{"formula": "wz-AlN:Ga,Lu with 16.7% Ga and 16.7% Lu as percentages of all cation sites", "case": "unstressed, one Al32Ga8Lu8N48 SQS, uniform polarity inversion across the flat-layer hexagonal state", "xc": "HSE06 on r2SCAN+rVV10 geometries", "remark": "not checked against measurements", "energy barrier for polarization reversal [meV per formula unit]": 239.3}
{"formula": "TiAl3", "sg": "I4/mmm, tetragonal", "case": "Br_i diffusion, Br replacing Al at rest, the Al atom expelled, fastest in-plane direction of (001), 1 bar HBr + 1 bar H2, ideal dilute solution, no compound phase", "xc": "RPBE + harmonic transition-state theory on rescaled r2SCAN geometries and vibrations", "remark": "not checked against measurements; one saddle of the network is mostly a move of host atoms, with an assumed prefactor", "log10 P (permeability in atoms/m/s, T = 100 °C)": -67.0, "log10 P (permeability in atoms/m/s, T = 400 °C)": -29.7, "log10 P (permeability in atoms/m/s, T = 800 °C)": -12.3}
{"formula": "gaseous SiF(SH)", "case": "name: fluoro(sulfanyl)silicon", "xc": "G0W0@ωB97X-D3(BJ)//ωB97X-D3(BJ)", "electron binding energy of occupied level 1, numbered downward from the highest with degenerate levels taken together [eV]": 9.8, "electron binding energy of occupied level 2, numbered downward from the highest with degenerate levels taken together [eV]": 10.7, "electron binding energy of occupied level 3, numbered downward from the highest with degenerate levels taken together [eV]": 13.7, "electron binding energy of occupied level 4, numbered downward from the highest with degenerate levels taken together [eV]": 14.5, "electron binding energy of occupied level 5, numbered downward from the highest with degenerate levels taken together [eV]": 15.9, "electron binding energy of occupied level 6, numbered downward from the highest with degenerate levels taken together [eV]": 16.2}
{"formula": "the aqueous cleavage of the Si-O bond of Si(OSiH3)(OH)2-OH (a cluster model of SiO2) by two HF", "case": "3 further explicit waters, etchant at 1 mol/L, its parts already together, associative path", "xc": "LC-ωPBE-D3(BJ)/SMD//B3LYP-D4", "remark": "this method missed its lab check", "Gibbs free energy of TS3 (Si-O bond cleavage and H transfer) relative to the separated reactants at 25 °C [kJ/mol]": 38.4, "G(product complex) − G(separated reactants) at 25 °C [kJ/mol]": 0.8}